## Ba2SrCaTi4O12 (I4mm)
WC results
remark: doubtful: it includes the strain energy of another functional's geometry
energy relative to the composition-weighted average of BaSrTi2O6 and BaCaTi2O6 in their P4mm forms: 0.610 meV/atom